Calculated properties

| Formula | Symmetry | System | Method | Remark | Ionization potential [eV] | experiment |
|---|---|---|---|---|---|---|
| B1 lead selenide(110) surface | - | 13.2 Å thick film | DFT (PBE) | - | 4.70 | - |
| NaBiO2(001) surface | No. 15 | 4.8 Å thick film | HSE06@PBE | - | 5.82 | - |
| 3C-SiC | F-43m | (110) surface, 20.1 Å film, hydrogen-capped | DFT (PBE) | - | 5.06 | - |
| tetragonal germanium dioxide(001) surface | - | 7.2 Å thick film | PBE+rVV10L | - | 7.01 | - |
| scandium chloride (ScCl3) | No. 148 | sheet, 3 ML | PBE+D3(BJ) | - | 8.09 | - |
| zinc silicon nitride (ZnSiN2) | No. 166 | (11-20) face, 8.5 Å thick film | HSE06@PBE | - | 6.24 | - |
| WMoS2Se2 | No. 8 | sheet, 2 ML | vdW-DF | doubtful | 5.31 | - |
| CdHgSe2(11-20) surface | No. 156 | 8.8 Å thick film | hybrid DFT (HSE06) | - | 6.22 | - |
| zinc-blende CdS | F-43m | (110) surface, 4.2 Å film | DFT-LDA | - | 6.02 | CdS (phase not stated): ionisation energy 6.7 eV (single crystal, (110) face, 1x1 surface) |
| tetragonal hafnium oxide(100) surface | - | 7.1 Å thick film | DFT (r2SCAN) | - | 6.04 | - |
| TiO2 | Pnma | (010) surface, 7.5 Å film | DFT (PBE) | - | 7.71 | TiO2 (anatase, I41/amd): ionisation energy 7.3 eV (valence band maximum relative to vacuum) |
| AgTaS3(110) surface | No. 63 | 13.0 Å thick film | DFT (r2SCAN) | - | 5.53 | - |